PET-OMat-S (machine-learned potential) gives Ga$_2$AlAs$_3$ [I$\bar{4}$m2] (+2.4% equibiaxial strain in (001)) (remark: without LO-TO splitting) a top zone-centre optical mode of 350 cm-1.